Calculated properties

Within DFT-PBEsol, the rhombohedral In3GaAlSb5 (11-20) surface (R3m) (9.0 Å thick film) is found to have an ionization energy of 4.65 eV.
Within SCAN, the rock-salt MgS (001) surface (Fm-3m) (12.9 Å thick film) is found to have an ionization energy of 5.78 eV.